Task: estimate the r2SCAN with HSE06 band edges result for Ir(Ge) in zinc blende Ge0.5Si0.5 (remark: unreliable, as a larger cell changes the relaxation energy greatly).
Answer: dFC (electron capture, initial charge state +1) 0.20 eV

Task: estimate the HISS result for Si on Al's site next to a vacancy of Al in wurtzite AlN in P63mc (net spin 2 μB at charge +2 and 3 μB at charge +1, in a metastable form at charge +2) (remark: may be a broken-symmetry spin state; the spin is unsure; the pair isn't bound at some charges; such values missed their lab check).
Answer: reorganization energy in charge state +2, from the optimized geometry of charge state +1 0.94 eV, S (q = +2, from the q = +1 geometry) 14, effective phonon energy at charge +2, +2/+1 configuration coordinate 61 meV, reorganization energy in charge state +1, from the optimized geometry of charge state +2 0.88 eV, S (q = +1, from the q = +2 geometry) 13 and effective phonon energy at charge +1, +2/+1 configuration coordinate 63 meV

Task: estimate the r2SCAN meta-GGA result for Pt(Ge) in tetragonal germanium oxide (spin-polarized, total moment 1 μB at charge state +1 and 0 μB at charge state 0) (remark: from an extrapolated curve; such values missed their lab check).
Answer: reorganization energy in charge state +1, from the optimized geometry of charge state 0 0.53 eV and S (q = +1, from the q = 0 geometry) 7.1

Task: estimate the DD-r2SCAN result for Os(Mg) in magnesium monoxide (spin-polarized, total moment 2 μB at charge state +2 and 1 μB at charge state +1) (remark: such values missed their lab check).
Answer: reorganization energy in charge state +2, from the optimized geometry of charge state +1 1.24 eV, S (q = +2, from the q = +1 geometry) 15, effective phonon energy at charge +2, +2/+1 configuration coordinate 80 meV, reorganization energy in charge state +1, from the optimized geometry of charge state +2 1.25 eV, S (q = +1, from the q = +2 geometry) 15 and effective phonon energy at charge +1, +2/+1 configuration coordinate 78 meV

Task: estimate the HSE06 hybrid DFT result for the B(Si)–Si(i) complex in elemental silicon (spin-polarized, total moment 0 μB at charge state +1 and 1 μB at charge state 0) (remark: one charge is never the lowest (negative U); such values missed their lab check).
Answer: reorganization energy in charge state +1, from the optimized geometry of charge state 0 0.72 eV, S (q = +1, from the q = 0 geometry) 25, effective phonon energy at charge +1, +1/0 configuration coordinate 29 meV, effective phonon energy at charge 0, +1/0 configuration coordinate 21 meV and emission FWHM at 0 K for hole capture in charge state 0 0.16 eV

Q: What does r2SCAN meta-GGA give for the O(i)–O(i) complex in indium gallium zinc oxide in P2/m (no cation disorder, net spin moment 0 μB in charge state 0 and 1 μB in charge state -1, charge state 0 being a metastable configuration) (remark: a lower electronic state was found; it has rearranged away from the named sites; one charge is never the lowest (negative U); the pair isn't bound at some charges; such values missed their lab check)?
A: The reorganization energy in charge state 0, from the optimized geometry of charge state -1 is 1.19 eV.

Task: estimate the HSE06 hybrid DFT result for As on Ga's site next to interstitial H in zinc-blende GaAs in F-43m (net spin 0 μB at charge +1 and 1 μB at charge 0, in a metastable form at charge +1) (remark: one charge is never the lowest (negative U); such values missed their lab check).
Answer: reorganization energy in charge state +1, from the optimized geometry of charge state 0 0.12 eV, S (q = +1, from the q = 0 geometry) 5.8, effective phonon energy at charge +1, +1/0 configuration coordinate 20 meV, reorganization energy in charge state 0, from the optimized geometry of charge state +1 0.13 eV, S (q = 0, from the q = +1 geometry) 6.1 and effective phonon energy at charge 0, +1/0 configuration coordinate 20 meV

Q: What does r2SCAN meta-GGA give for Cr on Zn's site in zinc-blende ZnSe in F-43m (net spin 4 μB at charge 0 and 5 μB at charge -1) (remark: such values missed their lab check)?
A: The reorganization energy in charge state 0, from the optimized geometry of charge state -1 is 0.19 eV, the S (q = 0, from the q = -1 geometry) is 13, the effective phonon energy at charge 0, 0/-1 configuration coordinate is 12 meV, the reorganization energy in charge state -1, from the optimized geometry of charge state 0 is 0.21 eV, the S (q = -1, from the q = 0 geometry) is 14 and the effective phonon energy at charge -1, 0/-1 configuration coordinate is 12 meV.

Task: estimate the r2SCAN meta-GGA result for La(Al) in sapphire (aluminium oxide) (spin-polarized, total moment 2 μB at charge state +2 and 1 μB at charge state +1) (remark: one charge would lose its carrier to a band; such values missed their lab check).
Answer: reorganization energy in charge state +2, from the optimized geometry of charge state +1 0.55 eV, S (q = +2, from the q = +1 geometry) 8.2, effective phonon energy at charge +2, +2/+1 configuration coordinate 35 meV, reorganization energy in charge state +1, from the optimized geometry of charge state +2 0.59 eV, S (q = +1, from the q = +2 geometry) 8.4 and effective phonon energy at charge +1, +2/+1 configuration coordinate 41 meV

Task: estimate the HSE06 hybrid DFT result for the Al(Ga)–H(i) complex in gallium mononitride (spin-polarized, total moment 1 μB at charge state 0 and 0 μB at charge state -1) (remark: one charge is never the lowest (negative U); the pair isn't bound at some charges; such values missed their lab check).
Answer: reorganization energy in charge state 0, from the optimized geometry of charge state -1 0.94 eV, S (q = 0, from the q = -1 geometry) 21, effective phonon energy at charge 0, 0/-1 configuration coordinate 42 meV, reorganization energy in charge state -1, from the optimized geometry of charge state 0 1.12 eV, S (q = -1, from the q = 0 geometry) 22 and effective phonon energy at charge -1, 0/-1 configuration coordinate 49 meV

Q: What does r2SCAN meta-GGA give for a vacancy of Ti in rutile TiO2 in P42/mnm (net spin 2 μB at charge 0 and 1 μB at charge -1) (remark: one charge is never the lowest (negative U); depends on the cell's size; from an extrapolated curve; such values missed their lab check)?
A: The reorganization energy in charge state 0, from the optimized geometry of charge state -1 is 1.19 eV.

Task: estimate the HISS result for Sc(C) in carbon in Fd-3m (spin-polarized, total moment 0 μB at charge state +1 and 1 μB at charge state 0) (remark: the spin is unsure; may be a broken-symmetry spin state; such values missed their lab check).
Answer: reorganization energy in charge state +1, from the optimized geometry of charge state 0 0.34 eV, S (q = +1, from the q = 0 geometry) 13, effective phonon energy at charge +1, +1/0 configuration coordinate 26 meV, reorganization energy in charge state 0, from the optimized geometry of charge state +1 0.18 eV, S (q = 0, from the q = +1 geometry) 8.2 and effective phonon energy at charge 0, +1/0 configuration coordinate 22 meV

Q: What does HSE06 hybrid DFT give for N on O's site next to interstitial F in alpha-quartz SiO2 in P3221 (net spin 1 μB at charge -1 and 0 μB at charge -2) (remark: it has rearranged away from the named sites; the pair isn't bound at some charges; such values missed their lab check)?
A: The reorganization energy in charge state -1, from the optimized geometry of charge state -2 is 1.61 eV and the reorganization energy in charge state -2, from the optimized geometry of charge state -1 is 2.43 eV.

Task: estimate the r2SCAN meta-GGA result for S(O) in β-gallia (O site with 3 Ga ligands, mean bond length 1.91 Å, net spin moment 0 μB when the charge is +2 and 1 μB when it is +1) (remark: one charge is never the lowest (negative U); from an extrapolated curve; such values missed their lab check).
Answer: reorganization energy in charge state +2, from the optimized geometry of charge state +1 1.99 eV and reorganization energy in charge state +1, from the optimized geometry of charge state +2 2.49 eV

Q: What does DD-r2SCAN give for Mg(Ti) in tetragonal strontium titanium oxide in I4/mcm (spin-polarized, total moment 1 μB at charge state -1 and 0 μB at charge state -2) (remark: one charge is never the lowest (negative U); depends on the cell's size; may include a distortion of the host itself; from an extrapolated curve; such values missed their lab check)?
A: The reorganization energy in charge state -1, from the optimized geometry of charge state -2 is 1.09 eV and the S (q = -1, from the q = -2 geometry) is 29.

Task: estimate the r2SCAN meta-GGA result for the V(Hf)–H(i) complex in baddeleyite-type hafnium dioxide (total spin moment of 0 μB in the -1 charge state and 1 μB in the -2 charge state, with a metastable structure in the -2 charge state) (remark: one charge is never the lowest (negative U); from an extrapolated curve; such values missed their lab check).
Answer: reorganization energy in charge state -1, from the optimized geometry of charge state -2 2.37 eV and reorganization energy in charge state -2, from the optimized geometry of charge state -1 4.10 eV

Task: estimate the HISS result for C(B) in zinc blende boron nitride (spin-polarized, total moment 0 μB at charge state +1 and 1 μB at charge state 0) (remark: one charge is never the lowest (negative U); from an extrapolated curve; such values missed their lab check).
Answer: reorganization energy in charge state 0, from the optimized geometry of charge state +1 2.57 eV and S (q = 0, from the q = +1 geometry) 30

Task: estimate the r2SCAN meta-GGA result for Au on Hf's site in HfZrO4 in Pc (net spin 0 μB at charge -3 and 1 μB at charge -4) (remark: it has rearranged away from the named sites; one charge is never the lowest (negative U); from an extrapolated curve; such values missed their lab check).
Answer: reorganization energy in charge state -4, from the optimized geometry of charge state -3 1.65 eV and S (q = -4, from the q = -3 geometry) 86

Task: estimate the r2SCAN+rVV10 with HSE06 band edges result for W(i) in BiSbTe3 in P2/m (atomically ordered alloy) (remark: an unsure finite-size correction; a lower state may be missing; unreliable, as a larger cell changes the relaxation energy greatly; this method missed its lab check on levels).
Answer: dFC (electron capture, initial charge state +1) 0.14 eV

Q: What does r2SCAN meta-GGA give for the Cl(C)–C(i) complex in 4H-carborundum (h configuration on the C sublattice, M(q = 0) = 1 μ_B, M(q = -1) = 0 μ_B) (remark: it has rearranged away from the named sites; such values missed their lab check)?
A: The reorganization energy in charge state 0, from the optimized geometry of charge state -1 is 0.42 eV, the S (q = 0, from the q = -1 geometry) is 5.8, the effective phonon energy at charge 0, 0/-1 configuration coordinate is 65 meV, the reorganization energy in charge state -1, from the optimized geometry of charge state 0 is 0.33 eV, the S (q = -1, from the q = 0 geometry) is 4.7 and the effective phonon energy at charge -1, 0/-1 configuration coordinate is 61 meV.

Task: estimate the DD-r2SCAN result for Cr(La) in hexagonal lanthanum(III) oxide (spin-polarized, total moment 1 μB at charge state +2 and 2 μB at charge state +1) (remark: such values missed their lab check).
Answer: reorganization energy in charge state +2, from the optimized geometry of charge state +1 1.25 eV, S (q = +2, from the q = +1 geometry) 33, effective phonon energy at charge +2, +2/+1 configuration coordinate 34 meV, reorganization energy in charge state +1, from the optimized geometry of charge state +2 1.31 eV, S (q = +1, from the q = +2 geometry) 35 and effective phonon energy at charge +1, +2/+1 configuration coordinate 34 meV

Q: What does DD-r2SCAN give for P(i) in gallium monophosphide (total spin moment of 0 μB in the +1 charge state and 1 μB in the 0 charge state, with a metastable structure in the +1 charge state) (remark: such values missed their lab check)?
A: The reorganization energy in charge state +1, from the optimized geometry of charge state 0 is 0.24 eV, the S (q = +1, from the q = 0 geometry) is 25, the effective phonon energy at charge +1, +1/0 configuration coordinate is 9 meV, the reorganization energy in charge state 0, from the optimized geometry of charge state +1 is 0.25 eV, the S (q = 0, from the q = +1 geometry) is 18 and the effective phonon energy at charge 0, +1/0 configuration coordinate is 13 meV.

Task: estimate the HSE06 hybrid DFT result for In on Sn's site in rutile SnO2 in P42/mnm (net spin 2 μB at charge +1 and 1 μB at charge 0) (remark: from an extrapolated curve; such values missed their lab check).
Answer: reorganization energy in charge state +1, from the optimized geometry of charge state 0 1.12 eV and S (q = +1, from the q = 0 geometry) 38

Q: What does r2SCAN meta-GGA give for Ni on Y's site in cubic Y2O3 in Ia-3 (on the Y site with 6 O neighbours at a mean 2.28 Å, net spin 2 μB at charge -1 and 1 μB at charge -2, in a metastable form at charge -2) (remark: from an extrapolated curve; such values missed their lab check)?
A: The reorganization energy in charge state -2, from the optimized geometry of charge state -1 is 1.60 eV.

Task: estimate the HISS result for the Mg(Si)–H(i) complex in beta-trisilicon tetranitride (total spin moment of 1 μB in the 0 charge state and 0 μB in the -1 charge state, with a metastable structure in the 0 charge state) (remark: from an extrapolated curve; such values missed their lab check).
Answer: reorganization energy in charge state 0, from the optimized geometry of charge state -1 0.89 eV and S (q = 0, from the q = -1 geometry) 12

Task: estimate the r2SCAN meta-GGA result for Na(Ca) in cubic calcium difluoride (spin-polarized, total moment 2 μB at charge state +1 and 1 μB at charge state 0) (remark: one charge would lose its carrier to a band; from an extrapolated curve; such values missed their lab check).
Answer: reorganization energy in charge state +1, from the optimized geometry of charge state 0 1.50 eV and S (q = +1, from the q = 0 geometry) 43

Q: What does r2SCAN meta-GGA give for Mn(In) in indium monophosphide (spin-polarized, total moment 4 μB at charge state 0 and 5 μB at charge state -1) (remark: depends on the cell's size; such values missed their lab check)?
A: The reorganization energy in charge state 0, from the optimized geometry of charge state -1 is 0.06 eV, the S (q = 0, from the q = -1 geometry) is 3.5, the effective phonon energy at charge 0, 0/-1 configuration coordinate is 13 meV, the reorganization energy in charge state -1, from the optimized geometry of charge state 0 is 0.08 eV, the S (q = -1, from the q = 0 geometry) is 4.0 and the effective phonon energy at charge -1, 0/-1 configuration coordinate is 15 meV.

Task: estimate the r2SCAN meta-GGA result for the Sn(In)–V(O) complex in c-indium sesquioxide (In site with 6 O ligands, mean bond length 2.19 Å, net spin moment 0 μB when the charge is +3 and 1 μB when it is +2) (remark: one charge is never the lowest (negative U); the pair isn't bound at some charges; such values missed their lab check).
Answer: reorganization energy in charge state +3, from the optimized geometry of charge state +2 0.48 eV, S (q = +3, from the q = +2 geometry) 13, effective phonon energy at charge +3, +3/+2 configuration coordinate 25 meV and effective phonon energy at charge +2, +3/+2 configuration coordinate 16 meV

Task: estimate the HSE06 hybrid DFT result for Au(Sb) in orthorhombic antimony(III) selenide in Pnma (substitutional on Wyckoff letter c (multiplicity 4), selenium coordination number 6, mean neighbour distance 2.95 Å) (remark: a charge may not be stable; unreliable, as a larger cell changes the relaxation energy greatly).
Answer: dFC (electron capture, initial charge state -1) 0.47 eV and mean energy of the phonons coupled to electron capture by a center of charge -1 12 meV

Q: What does HISS give for Pd(Ge) in germanium (spin-polarized, total moment 1 μB at charge state +1 and 0 μB at charge state 0) (remark: the spin is unsure; such values missed their lab check)?
A: The reorganization energy in charge state +1, from the optimized geometry of charge state 0 is 0.12 eV, the S (q = +1, from the q = 0 geometry) is 11, the effective phonon energy at charge +1, +1/0 configuration coordinate is 11 meV, the reorganization energy in charge state 0, from the optimized geometry of charge state +1 is 0.13 eV, the S (q = 0, from the q = +1 geometry) is 11 and the effective phonon energy at charge 0, +1/0 configuration coordinate is 12 meV.

Q: What does HSE06 hybrid DFT give for a vacancy of Sb in zinc-blende GaSb in F-43m (net spin 1 μB at charge 0 and 0 μB at charge -1) (remark: one charge is never the lowest (negative U); the same atoms are lower as another defect; such values missed their lab check)?
A: The reorganization energy in charge state -1, from the optimized geometry of charge state 0 is 0.44 eV.

Q: What does r2SCAN meta-GGA give for C on S's site in 2H-MoS2 in P63/mmc (net spin 0 μB at charge 0 and 1 μB at charge -1) (remark: such values missed their lab check)?
A: The reorganization energy in charge state 0, from the optimized geometry of charge state -1 is 0.08 eV, the S (q = 0, from the q = -1 geometry) is 2.4, the effective phonon energy at charge 0, 0/-1 configuration coordinate is 32 meV, the reorganization energy in charge state -1, from the optimized geometry of charge state 0 is 0.10 eV, the S (q = -1, from the q = 0 geometry) is 2.6 and the effective phonon energy at charge -1, 0/-1 configuration coordinate is 37 meV.